Compound & Space group & Functional & Enthalpy of formation [eV atom⁻¹] \\
\hline
Ru3Pt2Ni & C2/m & MACE-MPA-0 (machine-learned potential) & 0.05 \\
Sc2Rh4Cu2B & No. 139 & r2SCAN & -0.74 \\